DFT results

| formula | space group | system | experiment | method | result |
|---|---|---|---|---|---|
| Ti2Pt2SiGe | P-4m2 | -0.8% biaxial strain in the (001) plane | - | PBE | directionally averaged hole effective mass (harmonic mean) 0.692 mₑ; strain energy E_s 1.365 meV per atom; average in-plane stress (tensile positive) -1.496 GPa |
| Cs2RbFeF6 | Fm-3m, no. 225 | - | - | PBE+U | heat of formation -2.95 eV per atom |
| HfMoO4F2 | Pmmm, no. 47 | - | - | RPBE | cell volume per atom 16.2 A^3/atom |
| FeNi2 | I4/mmm, no. 139 | - | - | EAM (force field) | lowest q = 0 optical phonon frequency ν_opt (minus sign if imaginary) 183.0 cm⁻¹ |
| ScTaO4 | Cmc21 | - | - | r2SCANh | calculated electronic band gap 4.77 eV |
| Al3BN4 | P-43m, no. 215 | - | - | PBEsol+D3 | heat of formation -1.47 eV per atom |
| ZrCu | Pm-3m, no. 221 | - | ZrCu (amorphous): bulk modulus = 101.2 GPa (metallic glass) | EAM (force field) | B_0 110 GPa |
| BaSrZrPbO6 | F-43m, no. 216 | - | - | PBEsol | lowest q = 0 optical phonon frequency ν_opt (minus sign if imaginary) -158.1 cm⁻¹ |